At the GGA-PBEsol level, InBN2 [P-4m2] shows a highest Γ-point phonon frequency of the simulation cell of 881.1 cm^-1.

At the r²SCAN level, AgCuBa2O3 [Cm] shows a highest Γ-point phonon frequency of the simulation cell of 683.1 cm^-1 and a mixing energy relative to Ba2Cu2O3 and Ba2Ag2O3 in the C2/m structure of 6.740 meV atom⁻¹.

At the r²SCAN level, Ni2RbCs3O4 [Amm2] shows a highest Γ-point phonon frequency of the simulation cell of 847.7 cm^-1, a maximum atom-resolved spin moment of 1.314 μ_B and a mixing energy relative to Cs2NiO2 and Rb2NiO2 in the I4/mmm structure of 7.065 meV atom⁻¹.

According to GGA-PBEsol, Hg2Zn2Se3Te [C2] has a highest Γ-point phonon frequency of the simulation cell of 214.1 cm^-1.

At the GGA-PBEsol level, SnZn2GeP4 [I-4] shows a highest Γ-point phonon frequency of the simulation cell of 367.4 cm^-1.

According to GGA-PBEsol, SnHfO4 [Cmmm] (1 + 1 superlattice) has a highest Γ-point phonon frequency of the simulation cell of 761.6 cm^-1.

According to GGA-PBEsol, ZnHg2Se3 [Imm2] (remark: doubtful: differences from other cells or methods may come from unequal k-meshes, smearings or other settings) has a highest Γ-point phonon frequency of the simulation cell of 210.1 cm^-1.

At the LDA level, NiPtAl4 [P4/mmm] (remark: doubtful) shows a highest Γ-point phonon frequency of the simulation cell of 371.7 cm^-1.

At the SevenNet-l3i5 (machine-learned potential) level, InFeF6 [P-1] (-1% uniaxial strain along [11-20]) shows a highest Γ-point phonon frequency of the simulation cell of 608.3 cm^-1, a strain energy per atom of 0.126 meV atom⁻¹ and a uniaxial stress σ (positive in tension) of -0.265 GPa.

According to GGA-PBEsol, Cu3SbTe4 [P-43m] has a highest Γ-point phonon frequency of the simulation cell of 188.4 cm^-1, a Poisson's ratio (Voigt–Reuss–Hill average) of 0.367, a longitudinal wave speed cL in a polycrystal of 3.569 km/s, a vt (polycrystal) of 1.635 km/s and a Debye characteristic temperature from elastic data of 182.5 K.

At the SevenNet-0 (machine-learned potential) level, Al2RbKS4 [Pm] shows a highest Γ-point phonon frequency of the simulation cell of 488.2 cm^-1.

At the GGA-PBEsol level, Ba3Br2Cl4 [Amm2] shows a highest Γ-point phonon frequency of the simulation cell of 202.7 cm^-1 and a mixing energy relative to BaBr2 and BaCl2 in the P-62m structure of 35.29 meV atom⁻¹.

According to MACE-MPA-0 (machine-learned potential), Ag2PtY3 [P4/mmm] has a highest Γ-point phonon frequency of the simulation cell of 146.1 cm^-1.

According to r²SCAN, SnMgP2 [I-42d] has a highest Γ-point phonon frequency of the simulation cell of 364.6 cm^-1.

At the PET-MAD-S 1.6 (machine-learned potential) level, In2Al2N3As [Pm] shows a highest Γ-point phonon frequency of the simulation cell of 628.1 cm^-1.

At the r2SCAN+D3(BJ) level, Au2Rb2SeS [Amm2] shows a highest Γ-point phonon frequency of the simulation cell of 329.1 cm^-1 and a mixing energy relative to RbAuS and RbAuSe in the Cmcm structure of 2.246 meV atom⁻¹.

According to r²SCAN, Cd2SeS [P-4m2] has a highest Γ-point phonon frequency of the simulation cell of 270.1 cm^-1 and a mixing energy relative to CdS and CdSe in the F-43m structure of 5.674 meV atom⁻¹.

According to PET-OMat-S (machine-learned potential), GaNiGe [P4/nmm] has a highest Γ-point phonon frequency of the simulation cell of 262.2 cm^-1.

At the r2SCAN+D3(BJ)-ATM level, TaTlBa2O6 [Fm-3m] shows a highest Γ-point phonon frequency of the simulation cell of 814.0 cm^-1.

According to SevenNet-0+D3(BJ) (machine-learned potential), In2SSe2 [Cm] has a highest Γ-point phonon frequency of the simulation cell of 310.7 cm^-1.

At the GGA-PBEsol level, Sn2Ge4Se2Te3S [Cm] shows a highest Γ-point phonon frequency of the simulation cell of 217.4 cm^-1.

According to HSE, Sr3CaS4 [Pm-3m] has a highest Γ-point phonon frequency of the simulation cell of 232.6 cm^-1.

According to HSE, IrCo3Sb4TeSe3 [R3] has a highest Γ-point phonon frequency of the simulation cell of 292.5 cm^-1 and a mixing energy relative to Ir4Sb4TeSe3 and Co4Sb4TeSe3 in the R3 structure of -0.212 meV atom⁻¹.

According to HSE, antiperovskite SnCa3O has a highest Γ-point phonon frequency of the simulation cell of 346.1 cm^-1.